First-principles data

Within r²SCAN, BiWO4F [C2/m] is found to have a minimum tungsten–oxygen bond distance d_min of 1.75 Å and a minimum bismuth–fluorine bond distance d_min of 2.18 Å.

Within r²SCAN, BaNiAuGa2 [P4/nmm] is found to have an average Bader charge of Ba of 1.28 e, an average Bader charge of Ni of -0.45 e, an average Bader charge of Au of -1.13 e and an average Bader charge of Ga of 0.15 e.